Calculated properties

evGW0@r2SCAN gives InGa3BP5 (R3m) (-2.25% biaxial strain in the (11-20) plane, other dimensions held) a calculated smallest valence-to-conduction band gap at the same k-point of 0.941 eV.
DD-RSH-CAM gives C10H11NTe (P-1) (at 1 GPa) a calculated smallest valence-to-conduction band gap at the same k-point of 4.921 eV.
DD-RSH-CAM predicts that BaVSbO6 (P312) has a calculated smallest valence-to-conduction band gap at the same k-point of 4.462 eV and a median of the optical transition energies of 9.477 eV.
GFN1-xTB (tight binding) gives trigonal AsB4P3 (P3m1) (+2.4% shear strain between [11-20] and [1-100]) a calculated smallest valence-to-conduction band gap at the same k-point of 2.392 eV.